Simulation summary

DLPNO-CCSD(T)/CBS//B3LYP-D4 plus ωB97M-V/SMD solvation run on the aqueous cleavage of the Si-C bond of SiF3-CH3 (a cluster model of a low-k organosilicate) by acid hydrolysis with H3O⁺, 3 further explicit waters, etchant at 1 mol/L, associative path (remark: this method missed its lab check; probably too high, as the hydronium must stay beside the bond) finished: Gibbs free energy of association of the separated reactants into the reactant complex at 25 °C = 38.8 kJ mol⁻¹, G(TS1) − G(separated reactants) for Si–O bond formation with H transfer at 25 °C = 114.5 kJ mol⁻¹, G(first intermediate, adduct) − G(separated reactants) at 25 °C = 92.7 kJ mol⁻¹, ΔG‡ of TS2 (Si–O bond making with H transfer, 25 °C) measured from the separated reactants = 133.2 kJ mol⁻¹, G_rel of intermediate 2 (adduct, 25 °C, reference: reactants at infinite separation) = 108.1 kJ mol⁻¹, ΔG(separated reactants → adduct IM3) at 25 °C = 69.7 kJ mol⁻¹
PBE0-D3(BJ)/SMD//B3LYP-D4 run on Si–Ge bond cleavage in SiH3-GeH3 (a cluster model of SiGe) by HF in aqueous solution, 3 further explicit waters, etchant at 1 mol/L, associative path (remark: this method missed its lab check) finished: Gibbs free energy of association of the separated reactants into the reactant complex at 25 °C = 28.0 kJ mol⁻¹, ΔG(separated reactants → TS1) for Si-F formation with 2 H transfers at 25 °C = 77.9 kJ mol⁻¹, Gibbs free energy change for forming the intermediate adduct from the separated reactants at 25 °C = 76.0 kJ mol⁻¹, relative Gibbs energy of TS2 at 25 °C (Si-Ge cleavage and 2 H transfers, separated reactants set to zero) = 89.1 kJ mol⁻¹, Gibbs free energy of the product complex relative to the separated reactants at 25 °C = -27.7 kJ mol⁻¹
ωB97M-V/C-PCM//B3LYP-D4 run on HO2⁻-mediated Si–H bond oxidation of the SiGe model cluster Si(GeH3)2(SiH3)–H in aqueous solution, 3 further explicit waters, etchant at 1 mol/L, multistep oxidation (remark: this method missed its lab check) finished: Gibbs free energy of association of the separated reactants into the reactant complex at 25 °C = 28.3 kJ mol⁻¹, free energy of the Si–O bond-forming transition state TS1 relative to the isolated reactants at 25 °C = 26.0 kJ mol⁻¹, Gibbs free energy change for forming the intermediate adduct from the separated reactants at 25 °C = 3.1 kJ mol⁻¹, Gibbs free energy of the product complex relative to the separated reactants at 25 °C = -411.0 kJ mol⁻¹
ωB97M-V/C-PCM//B3LYP-D4 run on the aqueous cleavage of the Si-O bond of Si(OH)3-OSiH3 (a cluster model of SiO2) by OH⁻, 4 further explicit waters, etchant at 1 mol/L, associative path (remark: this method missed its lab check) finished: Gibbs free energy of association of the separated reactants into the reactant complex at 25 °C = -20.6 kJ mol⁻¹, G(TS1) − G(separated reactants) for Si–O bond formation with H transfer at 25 °C = 37.6 kJ mol⁻¹, Gibbs free energy change for forming the intermediate adduct from the separated reactants at 25 °C = 2.5 kJ mol⁻¹, relative free energy of TS2 at 25 °C (Si-O cleavage, separated reactants taken as zero) = 28.8 kJ mol⁻¹, Gibbs free energy of the product complex relative to the separated reactants at 25 °C = -20.1 kJ mol⁻¹
LC-ωPBE-D3(BJ)/SMD//B3LYP-D4 run on the aqueous cleavage of the B-F bond of [B(OH)3-F]⁻ by water, 3 further explicit waters, in pure water, dissociative path (remark: this method missed its lab check) finished: Gibbs free energy of association of the separated reactants into the reactant complex at 25 °C = 12.4 kJ mol⁻¹, Gibbs energy of the first transition state relative to the separated reactants (B-F breaks, 25 °C) = 42.3 kJ/mol, relative Gibbs free energy of the intermediate at 25 °C (bond broken and not replaced, separated reactants = 0) = 8.5 kJ mol⁻¹, relative free energy of TS2 at 25 °C (B-O bond formation, separated reactants taken as zero) = 45.9 kJ mol⁻¹, Gibbs free energy of the product complex relative to the separated reactants at 25 °C = 34.9 kJ mol⁻¹
ωB97M-V/SMD//B3LYP-D4 run on H2O2-induced Ge–Ge bond oxidation in a GeH(OH)2-GeH3 cluster modeling elemental Ge under aqueous conditions, 3 further explicit waters, etchant at 1 mol/L, multistep oxidation (remark: this method missed its lab check) finished: Gibbs free energy of association of the separated reactants into the reactant complex at 25 °C = 20.1 kJ mol⁻¹, Gibbs free energy change for forming the intermediate adduct from the separated reactants at 25 °C = 88.4 kJ mol⁻¹, Gibbs free energy of TS2 (Ge–O bond formation, Ge–Ge and O–O bond cleavage) relative to the separated reactants at 25 °C = 139.6 kJ mol⁻¹, Gibbs free energy of the product complex relative to the separated reactants at 25 °C = -359.5 kJ mol⁻¹
ωB97M-V/C-PCM//B3LYP-D4 run on the aqueous cleavage of the Si-O bond of SiF3-OB(OH)3⁻ (a cluster model of borosilicate glass) by acid hydrolysis with H3O⁺, 3 further explicit waters, etchant at 1 mol/L, associative path (remark: this method missed its lab check) finished: Gibbs free energy of association of the separated reactants into the reactant complex at 25 °C = -22.4 kJ mol⁻¹, free energy of the Si–O bond-forming transition state TS1 relative to the isolated reactants at 25 °C = -3.5 kJ mol⁻¹, G(first intermediate, adduct) − G(separated reactants) at 25 °C = -11.4 kJ mol⁻¹, G_rel of the 2nd TS (H transfer, 25 °C, reference: reactants at infinite separation) = 9.2 kJ mol⁻¹, G_rel of intermediate 2 (adduct, 25 °C, reference: reactants at infinite separation) = -0.6 kJ mol⁻¹, ΔG(separated reactants → H-transfer TS3) at 25 °C = 4.2 kJ mol⁻¹
ωB97M-V/SMD//B3LYP-D4 run on wet-etch step in which aqueous OH⁻ breaks the Si(OH)F-Si bond on a Si(100)-like edge of the H-capped Si10 cage, 3 further explicit waters, etchant at 1 mol/L, associative path (remark: this method missed its lab check) finished: Gibbs free energy of association of the separated reactants into the reactant complex at 25 °C = -31.1 kJ mol⁻¹, G(TS1) − G(separated reactants) for Si–O bond formation with H transfer at 25 °C = 28.1 kJ mol⁻¹, G(first intermediate, adduct) − G(separated reactants) at 25 °C = -36.0 kJ mol⁻¹, ΔG‡ of TS2 (Si–Si scission, 25 °C) measured from the separated reactants = -28.6 kJ mol⁻¹, Gibbs energy of the 2nd intermediate with respect to the infinitely separated reactants at 25 °C (bond ruptured, new group attached to the centre) = -46.0 kJ mol⁻¹, ΔG(separated reactants → H-transfer TS3) at 25 °C = -30.3 kJ mol⁻¹
ωB97M-V/C-PCM//B3LYP-D4 run on Si-N bond-breaking step in wet etching of SiCN (modeled by the Si(CH3)(OH)2-NHSiH3 cluster) by liquid water, 3 further explicit waters, in pure water, associative path (remark: this method missed its lab check) finished: Gibbs free energy of association of the separated reactants into the reactant complex at 25 °C = 19.4 kJ mol⁻¹, Gibbs free energy change for forming the intermediate adduct from the separated reactants at 25 °C = 101.0 kJ mol⁻¹, Gibbs free energy of the product complex relative to the separated reactants at 25 °C = -19.2 kJ mol⁻¹
r2SCAN-D4/SMD//B3LYP-D4 run on wet-chemical oxidation of the germanium–silicon bond in GeH(SiH3)(OH)–SiH3 (SiGe cluster model) by aqueous peracetic acid, 3 further explicit waters, etchant at 1 mol/L, multistep oxidation (remark: this method missed its lab check) finished: Gibbs free energy of association of the separated reactants into the reactant complex at 25 °C = 15.1 kJ mol⁻¹, free energy of the Si–O bond-forming transition state TS1 relative to the isolated reactants at 25 °C = 67.5 kJ mol⁻¹, free energy ΔG_int at 25 °C of the reaction intermediate prior to bond scission relative to the free reactants = 46.8 kJ mol⁻¹, Gibbs energy of the second transition state relative to the separated reactants (Ge-O forms, Ge-Si breaks, O-O breaks and 2 H transfers, 25 °C) = 36.5 kJ/mol, Gibbs free energy of the product complex relative to the separated reactants at 25 °C = -420.3 kJ mol⁻¹
ωB97M-V/C-PCM//B3LYP-D4 run on the aqueous oxidation of the Si-Si bond of Si(SiH3)2(OH)-SiH3 (a cluster model of silicon) by peracetic acid with HF, 3 further explicit waters, etchant at 1 mol/L, its parts already together, multistep oxidation (remark: this method missed its lab check) finished: Gibbs free energy of association of the separated reactants into the reactant complex at 25 °C = 19.0 kJ mol⁻¹, G(TS1) − G(separated reactants) for Si–O bond formation with H transfer at 25 °C = 101.6 kJ mol⁻¹, Gibbs free energy change for forming the intermediate adduct from the separated reactants at 25 °C = 84.2 kJ mol⁻¹, Gibbs free energy of TS2 (Si–O bond formation, Si–Si and O–O bond cleavage) relative to the separated reactants at 25 °C = 91.9 kJ mol⁻¹, Gibbs free energy of the product complex relative to the separated reactants at 25 °C = -504.6 kJ mol⁻¹
PBE0-D3(BJ)/SMD//B3LYP-D4 run on breaking of the Si-C bond by H2O attack on Si(OSiH3)2(OH)-CH3 (a molecular model of low-k organosilicate) in aqueous media, 3 further explicit waters, in pure water, associative path (remark: this method missed its lab check) finished: Gibbs free energy of association of the separated reactants into the reactant complex at 25 °C = 12.2 kJ mol⁻¹, ΔG(separated reactants → TS1) for Si-O formation with 2 H transfers at 25 °C = 105.6 kJ mol⁻¹, Gibbs free energy change for forming the intermediate adduct from the separated reactants at 25 °C = 106.2 kJ mol⁻¹, ΔG_TS2 relative to the free reactants (Si-C breaking with H transfer, T = 25 °C) = 199.6 kJ mol⁻¹, Gibbs free energy of the product complex relative to the separated reactants at 25 °C = -65.6 kJ mol⁻¹